Mn2Ni3P in R-3m; r²SCAN with spin–orbit coupling; magnetocrystalline anisotropy constant -0.73 MJ/m³; E_MAE -0.16 meV per magnetic atom
Se8TaTi3 in R-3m; r²SCAN+rVV10; width of the energy range where the principal components of Re ε differ in sign 0.04 eV; average interband ε₂ between 800 and 2500 nm 13
YPt7 in Fm-3m; DFT-r2SCAN; plasma energy ħω_p 5.72 eV; √⟨v_F²⟩ 4.22 ×10⁵ m/s; product of resistivity and mean free path 7.49 ×10⁻¹⁶ Ω m²
Cl5Cs2GeTl in Cmc2_1; r²SCAN+rVV10; NN Ge–Cl separation 2.33 Å; NN Tl–Cl separation 2.96 Å; NN Cs–Cl separation 3.39 Å
SnTeS4 in P2/m; r²SCAN+rVV10; electric field gradient V_zz at Sn 1.22 ×10²¹ V/m²; EFG asymmetry parameter η at the Sn site 0.39; electric field gradient V_zz at Te 2.04 ×10²¹ V/m²; EFG asymmetry parameter η at the Te site 0.95
Ru4Ga3Ge in Pmmm; DFT-r2SCAN; width of the energy range where the principal components of Re ε differ in sign 0.00 eV; average interband ε₂ between 800 and 2500 nm 8.5
Ba3MoN3 in P63/m; r²SCAN+rVV10; C11 69.2 GPa; C12 19.7 GPa; C13 38.0 GPa; C33 100 GPa; C44 25.4 GPa
CaO8Sb2V in Cmmm; r²SCAN+U; hole mass along the b-axis 10 m₀; hole effective mass along the c axis 14 m₀; m_h* (∥ a) 19 m₀
Co2Y4Zn3 in P2/m; DFT-r2SCAN; C46 -10.0 GPa
C18H15FO in Pc; r²SCAN+rVV10 shifted to the HSE06 gap; long-wavelength index of refraction 1.79; electronic contribution to the dielectric constant 3.20; refractive index at 589 nm 1.84; birefringence in the long-wavelength limit 0.168; birefringence Δn at 589 nm 0.200; ν_d 21
F7ScSn in P2_1; DFT-r2SCAN; C46 8.6 GPa
Ta3VMo4 in P4/mmm; DFT-r2SCAN; DOS at E_F with SOC 0.63 per eV per atom
InMg2Sc in Cmcm; DFT-r2SCAN; unscreened Drude plasma frequency ħω_p 3.71 eV; smallest principal value of unscreened ħω_p 3.33 eV; energy of the lowest-lying plasmon 12.22 eV; Q_LSP (−ε′/ε″) at 633 nm 0.26; solar absorptivity of the opaque material 42 %; T_lum (film thickness 10 nm) 24 %
NbSbTe4 in Cmc2_1; r²SCAN+rVV10; g(E_F) 0.22 per eV per atom
Al2Ir2Sr in P4/nmm; DFT-r2SCAN; n(Ir 5d) per atom summed over filled states 8.4; centroid of the occupied Ir 5d PDOS (E_F = 0) -2.51 eV; n(Al 3p) per atom summed over filled states 2.1; centroid of the occupied Al 3p PDOS (E_F = 0) -3.32 eV
FeGeLiNb in F-43m; DFT-r2SCAN; electron DOS effective mass 0.85 m₀; effective density of states in the conduction band at 300 K 2e+19 per cm³; CB1–CB2 separation 0.52 eV; valence-band hole effective mass 0.89 m₀; density of states effective mass of holes 3.7 m₀; effective valence band density of states (300 K) 1.8e+20 per cm³